Calculated properties

I2S2Sn3 in No. 12 was studied in HSE06 hybrid DFT, where its theoretical band gap equals 1.09 eV.
Within LDA+U, AuNiO2 (gold nickel oxide) in No. 166 is found to have a theoretical band gap of 0.00 eV.
LiTiPdTl intermetallic in No. 216 was studied in HSE06 hybrid DFT, where its theoretical band gap equals 0.74 eV.
In3GaSb4 in Amm2 was studied in mBEEF, where its theoretical band gap equals 0.00 eV.
LaTiSi3 in P63/mmc was studied in PBEsol+DMFT, where its theoretical band gap equals 0.00 eV.
Within OFR2, AgCuPS4 in No. 82 (-4.5% biaxial strain in the (001) plane) is found to have a theoretical band gap of 0.00 eV.
LaNiBi in F-43m (+1.2% shear strain between [001] and [110]) was studied in rMGGAC, where its theoretical band gap equals 0.40 eV.
Within r2SCAN+rVV10, La3FeIn intermetallic in No. 99 is found to have a theoretical band gap of 0.00 eV.
Within PBEsol+DMFT, HfTaV intermetallic in No. 74 is found to have a theoretical band gap of 0.00 eV.
α-boron was studied in WC, where its theoretical band gap equals 1.49 eV. Experimentally, B (phase not stated) has a band gap of 1.55 eV (298 K).
Within r2SCAN meta-GGA, CNTa2 in No. 156 (-3% biaxial strain in the (0001) plane) is found to have a theoretical band gap of 0.00 eV.
Within r2SCAN meta-GGA, NiGaO3 (nickel gallium oxide) in No. 194 (+1% biaxial strain in the (11-20) plane) is found to have a theoretical band gap of 0.00 eV.
LiIrS2 (lithium iridium sulfide) in No. 166 was studied in HSE06 hybrid DFT, where its theoretical band gap equals 2.13 eV.
Au in Fm-3m was studied in HSEsol, where its theoretical band gap equals 0.00 eV. In experiments on it, the band gap is 0 eV (a metal, no gap).
Within HSE06 hybrid DFT, AlGa2P2Sb in No. 156 is found to have a theoretical band gap of 0.55 eV.
Within DFT-LDA, Al2AsCuTe2 in No. 119 is found to have a theoretical band gap of 0.92 eV.